Calculated properties

low-density amorphous InGaZnO4 (5.24 g/cm³), In atom (bonded to 5 O; 3.96 Å from the defect) at an O vacancy holding two H (charge 0; as two H on metals; the missing O was bonded to 1 In, 1 Ga and 1 Zn; nearest metals Ga at 1.7 Å, Zn at 2.0 Å, In at 2.6 Å, Zn at 3.0 Å and In at 3.6 Å); r²SCAN (remark: not checked against measurements; a learned potential made the glass; includes a lasting rearrangement of the glass; with the core hole its sign may differ); initial-state In 1s binding-energy shift (relative to its element's mean in the defect-free film): -0.32 eV; initial-state In 1s binding-energy shift (relative to the same atom without the defect): 0.01 eV
β-Si3N4(0001) with 6.0 NH2 and 6.0 NH per nm², band of the antisymmetric N-H stretch of weakly hydrogen-bonded NH2 bonded to Hf and Si (one mode per cell) at the reacting site before the step N-HfCl3* + N2H4 → N-HfCl2(NHNH2)* + HCl (earlier: HfCl4 binds at N-H and loses Cl as HCl), 1.5 nm² cell; GGA-PBEsol (remark: such values missed their lab check in r2SCAN+rVV10); harmonic wavenumber: 3452 cm-1
amorphous InZnO_x (In/Zn = 1/1), In atom (with a share of the trapped electrons; neighbours O at 2.08, 2.09 and 2.10 Å; nearest metal Zn at 2.60 Å; 1.22 Å from the defect) at an O vacancy (charge 0; the missing O was bonded to 1 In and 2 Zn; nearest metals In at 1.2 Å, Zn at 1.8 Å, Zn at 1.8 Å, In at 3.4 Å and Zn at 3.5 Å); HSE06 ΔSCF on r2SCAN geometries (remark: not checked against measurements; a learned potential made the glass); core-level In 3d binding-energy shift (relative to its element's mean in the defect-free film): -0.24 eV
amorphous SiO2 with 4.1 F/nm², etch step (*O)3SiF + Cl2(g) → (*O)2SiClF + *OCl (Cl2 breaking the Si-O back bond), at a site where one Si atom starts bonded to F at 1.56, O at 1.61, O at 1.62, O at 1.63 Å, 1.45 nm² cell; r2SCAN+rVV10 (remark: one patch of a glass that a learned potential made; one site of one small amorphous model; the surface is metastable, as it has a lower form); zero-point correction to the activation barrier (from the adsorbed state): -0.05 eV; zero-point correction to the transition-state energy (relative to the separated reactants): -0.03 eV; zero-point correction to the adsorption energy before reaction: 0.02 eV; zero-point correction to the reaction energy (from the separated reactants to the product): 0.00 eV
otherwise clean (110)-oriented InAs surface, reaction Al(CH3)2* → AlCH3* + CH3* (decomposition of an adsorbed fragment; the group's CH3 moves to a surface In atom that is bonded to its site, and its Al atom bonds to a surface As atom that is two bonds from its site) at two bonded surface atoms (In-CH3 and As-Al(CH3)2), 1.57 nm² cell; RPBE//r2SCAN+rVV10 (remark: r2SCAN+rVV10 missed its lab check on barriers; the surface rearranged as it relaxed); activation barrier (from the start of the path): 0.84 eV; reverse barrier: 0.18 eV
CH3CH2CH3(ads) → CH3CHCH3(ads) + H(ads) on Al-terminated NiAl(100); rev-vdW-DF2 (remark: this method missed its lab check); activation barrier from the adsorbed reactant: 0.89 eV; energy of the transition state relative to the gas-phase reactant: 0.62 eV
amorphous InZnO_x (In/Zn = 5/1), O atom (bonded to 4 In; 3.72 Å from the defect) at an O vacancy (charge 0; the missing O was bonded to 3 In and 1 Zn; nearest metals In at 2.0 Å, In at 2.2 Å, In at 2.5 Å, Zn at 3.3 Å and In at 3.5 Å); r²SCAN (remark: not checked against measurements; a learned potential made the glass; it may ionize in a larger cell; with the core hole its sign may differ); initial-state O 1s binding-energy shift (relative to its element's mean in the defect-free film): 0.04 eV; initial-state O 1s binding-energy shift (relative to the same atom without the defect): 0.07 eV
wurtzite aluminum nitride (P63mc, hexagonal), Zr–Si complex (Zr_Al–Si_Al), charge 0, spin 1, about C1 symmetry, nucleus: Al with 4 N at 1.84 to 1.91 Å, 3.19 Å from the atom with the most spin; PBEsol on HSE06 geometries (remark: the sign means little, as η is near 1); quadrupole coupling eQVzz/h of ²⁷Al: 3.11 MHz
bare, unpassivated (-111) surface of the monoclinic polymorph of ZrO2, Ge atom (in Cl3Ge; bonded to 3 Cl, and to O of the surface) of reacted GeCl4 (split into Cl3Ge (on O and Zr) and Cl (on Zr)), coverage 0.75 per nm²; HSE06 ΔSCF on r2SCAN+rVV10 geometries (remark: its lab check passed, but had no case like this; a 3p hole stands in for the 3d one; other products may be lower); core-level Ge 3d5/2 binding energy (from the vacuum level of the adsorbate-free surface, calibrated to one measured line): 38.24 eV
amorphous InGaO_x (In/Ga = 1/1), In atom (bonded to 6 O; 3.90 Å from the defect) at interstitial H (charge -1; as H on metal; nearest metals In at 1.7 Å, Ga at 2.7 Å, In at 2.8 Å, Ga at 2.8 Å and Ga at 3.4 Å); HSE06 on r2SCAN geometries (remark: such values missed their lab check, which had only other elements; a learned potential made the glass; usually not the lowest form at this charge); quadrupole coupling C_Q of ¹¹⁵In: 143 MHz
Mo(CH2CHCH2)Cp(CO)2 adsorbed on Mo(321) precovered with 1.8 CH2CHCH2 per nm², 1.67 nm² cell; rev-vdW-DF2 (remark: the layer rearranges into a higher form than its reference, and a lower one may exist; an adsorbate's ring lies on the surface, and has nearly left its metal; the search may have missed a lower arrangement of the layer); shortest bond from adsorbate Mo to surface Mo: 2.58 Å; shortest bond from adsorbate C to surface Mo: 2.09 Å; shortest bond from adsorbate H to surface Mo: 1.89 Å; shortest bond from adsorbate O to surface Mo: 2.12 Å; longest C-H bond length within the adsorbate: 1.27 Å; longest Mo-C bond length within the adsorbate: 2.53 Å
GeSe in non-crystalline form, reaction Ge-Se + HCl → Ge-Cl + H-Se of one molecule with one Ge-Se bond, mean over 3 typical bonds; r2SCAN on r2SCAN+rVV10 geometries (remark: barely checked against measurements; a learned potential made the glass; probably about 0.2 eV too low, to judge by coupled cluster on molecules; many such bonds gave no path; at some sites the attacked bond doesn't fully break; at some sites a higher saddle may lie on the way); transition-state energy (relative to the free gas and the empty glass): 1.31 eV; activation barrier (from the molecule's lowest state beside the bond): 0.87 eV
interstitial boron at the coincidence boundary between the (110) face of tetragonal WSi2 and the N-terminated TiN(111) surface, one solute atom per 0.71 nm², matched at 4:9 surface cells, rotated by 0.2°, TiN strained by 1.2% and 0.4%; RPBE (remark: the same calculation in r2SCAN missed its lab check; an idealized interface, with no sites tried inside the TiN; the fracture surfaces are metastable); Rice-Wang change in the work of separation per solute atom (negative if embrittling) (solute on the WSi2 fracture surface): -0.11 eV
thermal ALD of HfSi on Si-terminated HfSi(210) (axes b < c < a) from HfCp2Cl2, then SiH3CH3, doses: 10 Pa for 2 s then 100 Pa for 10 s, with 5 s purges; a mean-field microkinetic model on rev-vdW-DF2 (worse than guessing on published processes) (remark: this model missed its lab check; the model has no sink for the precursor's carbon, so any that stays limits growth; no growth of HfSi, with solid SiC favoured; that may be false, as this functional puts deposition too far uphill); net Hf growth per cycle (100 °C): 0.00 atoms/nm²; net Si growth per cycle (100 °C): 0.00 atoms/nm²; net Hf growth per cycle (200 °C): 0.00 atoms/nm²; net Si growth per cycle (200 °C): 0.00 atoms/nm²; net Hf growth per cycle (300 °C): 0.00 atoms/nm²; net Si growth per cycle (300 °C): 0.00 atoms/nm²
platinum (Fm-3m, cubic), single B-step kink (close-packed step, triangular microfacet) on (111), unreconstructed, from the vicinal (13 15 7) surface with kinks 9.7 Å apart and terraces 8.0 Å wide; GGA-PBEsol (remark: the same calculation in r2SCAN+rVV10 missed its lab check; not converged with the slab's thickness or the k-mesh); kink formation energy: 312 meV; mean distance between thermal kinks (estimated at 25 °C for independent kinks): 26000 nm; mean distance between thermal kinks (estimated at 200 °C for independent kinks): 290 nm; mean distance between thermal kinks (estimated at 400 °C for independent kinks): 30 nm
Ti(N(CH3)2)3Cp adsorbed on Si-terminated C54-TiSi2(111) precovered with 4.4 I per nm², 1.82 nm² cell; rev-vdW-DF2 (remark: this method missed its lab check on clean surfaces; it binds differently on the clean surface); change in adsorption energy from the clean surface (positive if weaker): 0.66 eV